First-principles data

When BaMnCm2S5 (I4/mcm) is calculated with DFT-r2SCAN, the bulk modulus is 64 GPa.

When LiTaO3 (lithium tantalate) (P-1) is calculated with DFT-r2SCAN, the distance to the next valence band is 0.11 eV.

When Sb8Se3 (R-3m) is calculated with DFT-HSE06, the calculated band gap is 0.00 eV.

When Li3VSiO4(CO3) (P21/m) is calculated with DFT-HSE06, the calculated least direct gap is 3.42 eV.

We ran DFT-r2SCAN on Ag5Pt7 (Pmm2) and found that its mean Bader charge (Pt) is -0.15 e and its mean Bader charge (Ag) is 0.21 e.

We ran r²SCAN+SOC on FeSrCsF6 (Imma) and found that its magnetic anisotropy constant is 0.0064 MJ/m³ and its magnetic anisotropy energy is 0.0064 meV per magnetic atom.

When ruthenium-99 Mössbauer spectra of C13H20Cl2N2Ru (Cc) is calculated with r²SCAN+rVV10, the isomer shift against Ru metal (Ru) is -0.58 mm/s, the quadrupole coupling (Ru) is 0.46 mm/s, the field gradient Vzz (Ru) is 5.93 ×10²¹ V/m² and the field gradient's asymmetry (Ru) is 0.77.

We ran DFT-r2SCAN on HoNaRb2F6 (I4/m) and found that its electron density of states mass is 0.51 m_e, its effective density of conduction states at 300 K is 9e+18 per cm³, its distance to the next conduction band is 1.81 eV, its hole mass is 7.6 m_e, its hole density of states mass is 22 m_e and its effective density of valence states at 300 K is 2.7e+21 per cm³.